Ni3Sn2Sb2 (Cm); r2SCAN+rVV10; volume: 17.9 Å³ per atom